Computed values

DFT-LDA predicts that monoclinic Li2HgSiSSe3 (Cm, no. 8) (remark: doubtful: it includes the strain energy of another functional's geometry) has a formation energy from the elements of -0.77 eV atom⁻¹.
SevenNet-0 (machine-learned potential) predicts that Ca2LaNbO6 (C2/m) has a formation energy from the elements of -3.01 eV atom⁻¹.